Calculated properties

Cd2Be3STe4 [R3m] was studied in DFT (r2SCAN), where its cell volume per atom equals 26 Å³/atom.
Mg2Al2Se3Te2 [P-3m1] was studied in rVV10, where its bulk modulus K equals 34 GPa.
TiRuNiAl [F-43m] was studied in r²SCAN+rVV10, where its formation energy from the elements equals -0.7 eV/atom.
Ag2Zn [I4/mmm] ((100) in-plane biaxial strain of +2.4%, no out-of-plane cell relaxation) was studied in hybrid DFT (HSE06), where its calculated band gap E_g equals 0.0 eV.